Calculated properties

Calculations on gaseous ZrI2 (name: zirconium diiodide) with B2GP-PLYP-D3(BJ)//ωB97X-D3(BJ) yield a vertical ionization energy of 7.27 eV.
With rev-vdW-DF2, we obtain for B adatom on the Rh(111) surface with an initial F areal density of 13.9 nm⁻² (supercell area of 1.01 nm²) (remark: this method missed its lab check on clean surfaces) a formation energy (against BH3(g) and H2(g)) of 0.32 eV and a change in adsorption energy from the clean surface (positive if weaker) of 1.61 eV.
With DFT (r2SCAN), we obtain for interstitial Ru in wurtzite GaN (P63mc) (net spin 0 μB at charge +2 and 1 μB at charge +1) (remark: one charge is never the lowest (negative U); such barriers missed their lab check, and real ones can be far lower) a classical capture barrier from the configuration-coordinate curves (hole capture at charge +1) of 0.40 eV.
Calculations on Co-doped antipolar orthorhombic Pbca HfO2 with 6.25% Co on the cation sites and 3.12% charge-compensating O vacancies on the O sites (0 GPa, Hf30Co2O62 quasirandom supercell, single configuration) with r²SCAN+rVV10 (remark: not checked against measurements) yield a shortest edge of the pseudocubic cell of 4.980 Å, a middle edge of the pseudocubic cell of 5.066 Å and a longest edge of the pseudocubic cell of 5.208 Å.
With DFT (r2SCAN), we obtain for Pb-doped m-HfO2 (P21/c), 3.12 cat% Pb, with 1.56% compensating O vacancies (0 GPa, Hf31PbO63 quasirandom supercell, single configuration) a mean static permittivity (at fixed strain) of 18.3, a lowest principal static permittivity (at fixed strain) of 15.3, a middle principal static permittivity (at fixed strain) of 19.2 and a highest principal static permittivity (at fixed strain) of 20.3.
With HISS, we obtain for oxygen vacancy with incorporated hydrogen near the interface between amorphous Al2O3 and the amorphous InGaZnO4 beneath it (in the amorphous InGaZnO4, 6.4 Å away from interface 1) (remark: one site in one model; shallow levels aren't counted; the passivant doesn't stay bonded at the defect; includes a wider rearrangement of the stack) a stable charge across the gap of amorphous InGaZnO4 of 3 e.
Calculations on an O atom (neighbours Ga at 1.85 Å (which has 4 O), Ga at 1.90 Å (5 O), In at 2.09 Å (3 O); 3.79 Å from the defect) at an O vacancy holding one H (charge -1; as H on metal; the missing O was bonded to 2 In and 2 Zn; nearest metals In at 1.5 Å, In at 2.1 Å, Zn at 2.5 Å, Zn at 2.6 Å and Ga at 3.9 Å) in low-density a-InGaZnO4 (ρ = 5.24 g/cm³) with DFT (r2SCAN) (remark: not checked against measurements; a learned potential made the glass; metals trap two of the electrons, and in HSE06 such forms are almost never as stable as charge +1; without the cell's charged background, about 0.2 eV higher per unit of positive charge; with the core hole its sign may differ) yield an initial-state O 1s binding-energy shift (relative to its element's mean in the defect-free film) of -0.42 eV and an initial-state O 1s binding-energy shift (relative to the same atom without the defect) of -1.54 eV.
With transition-state theory on rev-vdW-DF2//r²SCAN+rVV10, we obtain for the reaction N-H* + GaEt3 → N-GaEt2* + C2H6 (first ligand exchange) on β-Si3N4(0001) surface with 6.0 NH2/nm² and 6.0 NH/nm² (1.50 nm² supercell) (remark: r2SCAN+rVV10 missed its lab check on barriers) a log10 of the rate constant of crossing the barrier in s⁻¹ (from the adsorbed state, 100 °C) of -3.3, a log10 of the rate constant of crossing the barrier in s⁻¹ (from the adsorbed state, 200 °C) of 0.1, a log10 of the rate constant of crossing the barrier in s⁻¹ (from the adsorbed state, 300 °C) of 2.3 and a log10 of the rate constant of crossing the barrier in s⁻¹ (from the adsorbed state, 400 °C) of 3.8.
With CCSD(T)//ωB97X-D3(BJ), we obtain for dissociative electron attachment to gas-phase C2H5F yielding C2H5⁻ + F (parent molecule: fluoroethane) (remark: not checked against measurements) a thermochemical threshold energy at 0 K of 5.02 eV.
Calculations on an O atom (bonded to 2 In, 1 Ga and 1 Zn; to 1 In, 1 Ga and 2 Zn without the defect; 2.68 Å from the defect) at interstitial H (charge -1; as H on metal; nearest metals Ga at 1.6 Å, Zn at 2.1 Å, In at 3.1 Å, Zn at 3.2 Å and In at 3.3 Å) in amorphous In-Ga-Zn-O (In:Ga:Zn = 3:1:2) with DFT (r2SCAN) (remark: such values missed their lab check; a learned potential made the glass; usually not the lowest form at this charge; includes a lasting rearrangement of the glass) yield a quadrupole coupling C_Q of ¹⁷O of 2.03 MHz and a field-gradient asymmetry η of 0.37.
With r²SCAN ΔSCF on r²SCAN+rVV10 geometries, we obtain for an N atom (in H3N2; bonded to 2 H and N, and to Mo of the surface) of the adsorbed product of the step N2H4 → NHNH2* + H* (N2H4 dissociates at a bond to H) on Mo(110), with half a layer of O in threefold hollows (2×1) (coverage 0.89 per nm²) (remark: not checked against measurements; the product may have lower forms) a core-level N 1s binding-energy shift (relative to N bonded to 2 H and N in gaseous N2H4, after adding the adsorbate-free surface's work function) of -0.25 eV, an initial-state part of the N 1s shift (relative to N bonded to 2 H and N in gaseous N2H4, after adding the adsorbate-free surface's work function) of 3.14 eV and a final-state (screening) part of the N 1s shift (relative to N bonded to 2 H and N in gaseous N2H4, after adding the adsorbate-free surface's work function) of -3.39 eV.
With ωB97M-V//r²SCAN+rVV10, we obtain for the reaction AlCl3(NH3)* + NH3(g) → AlCl3(NH3)2* at a top Al atom (originally bonded to 3 O) on α-Al2O3 (0001), clean surface (1.37 nm² supercell) (remark: not checked against measurements; a state may be metastable) a reaction energy of the ligand's uptake of -1.30 eV.
With HSE06 on r²SCAN+rVV10 geometries, we obtain for planar-constrained hexagonal h-GaN with 8.33% of the cations replaced by Sc (+2% biaxial strain relative to the wurtzite phase's (0001) plane, one Ga44Sc4N48 SQS cell) (remark: not checked against measurements) a highest filled level relative to the wurtzite film's (aligned at the anions) of 0.48 eV and a lowest empty level relative to the wurtzite film's (aligned at the anions) of 0.32 eV.
With DFT (PBEsol), we obtain for C at the coincidence interface of Cu(111) with Ti-terminated TiN(111) (one solute atom per 0.66 nm², matched at 4:3 surface cells, rotated by 30°, TiN strained by -2.4% and -2.4%) (remark: the same calculation in r2SCAN missed its lab check; an idealized interface, with no sites tried inside the TiN; the conductor would break within itself first) a Rice-Wang change in the work of separation per solute atom (negative if embrittling) (solute on the TiN fracture surface) of -0.16 eV.
Calculations on EtSH adsorbed on amorphous HfO2 with 6.7 F per nm² (molecular adsorption, coverage 0.84 nm⁻²) with r²SCAN+rVV10 (remark: one small patch, and a learned potential made the glass; the surface is metastable, as it has a lower form) yield a deformation energy of the surface of 0.21 eV, a deformation energy of the adsorbate of 0.04 eV, an interaction energy of the deformed adsorbate and surface of -1.43 eV and a nonlocal dispersion term of the adsorption energy of -0.27 eV.
Calculations on the gas-phase reaction RuOF4 → RuOF3 + F with PBE0-D3(BJ) (remark: not checked against measurements) yield a reaction enthalpy at 298 K of 279.0 kJ/mol and a reaction entropy at 298 K and 1 bar of 171 J/(mol K).